Zn₂AgBO₄ (space group Pmn2₁) by r²SCAN -> calculated least direct gap 1.92 eV
chalcopyrite copper gallium telluride (space group I4̄2d) by r2SCAN+rVV10 -> density 5.98 g/cm³, energy above competing phases -34 meV/atom, cohesive energy 3.35 eV/atom [lab value: density = 5.99 g/cm³ (chalcopyrite), cohesive energy = 3.239 eV per atom (heat of atomization)]
nickeline (nickel arsenide) (space group P6₃/mmc), (101̄2) surface plane, treated as non-magnetic by r2SCAN+rVV10 -> surface energy 1.24 J/m²
HgAg₂Se₂ (space group C2/m) by DD-RSH-CAM with spin-orbit coupling -> calculated band gap 1.85 eV
NiCoB (space group Fmmm) by r²SCAN -> largest atomic moment 1.48 μB, magnetisation 0.00 T, size of the spin polarisation at Fermi level 0.00 %, lead of parallel spins over the best other order -44 meV per magnetic atom
kesterite-type ZnCu₂SiTe₄ by r2SCAN+rVV10 -> formation energy -0.21 eV per atom
ordered Mg₀.₁₂₅Cd₀.₈₇₅O (space group P3m1) by r²SCAN -> formation energy -1.39 eV per atom
Ga₉Pt₂Y₃ (031) surface (space group Immm) by r²SCAN (remark: perhaps lowered by a distortion) -> surface energy 1.17 J/m²
Ba₂MgAs₂O₈ (space group P2₁/c) by HSE -> calculated band gap 5.64 eV
Sc₅Se₃ (space group Pnma) by r2SCAN+rVV10 -> density 4.95 g/cm³, energy above competing phases 123 meV/atom, cohesive energy 4.92 eV/atom, states at Fermi level 0.65 per eV per atom
AgY (space group Pm3̄m) by r²SCAN -> shear modulus 30 GPa, Young's modulus 80 GPa
Li₄Ge₅O₁₂ (001) surface (space group P1̄) by r²SCAN -> surface energy 0.95 J/m²
Hf₄AgCa₂₃O₃₂ (space group P2/m) by r²SCAN -> density 4.34 g/cm³, energy above competing phases 27 meV/atom, cohesive energy 6.02 eV/atom
NbHf₇N₈ (space group Fm3̄m) by r²SCAN -> volume 11.5 Å³ per atom
calcite-type gallium borate by HSE -> formation energy -2.23 eV per atom
ScSbS₃ (space group Pnma) by HSE -> calculated least direct gap 2.19 eV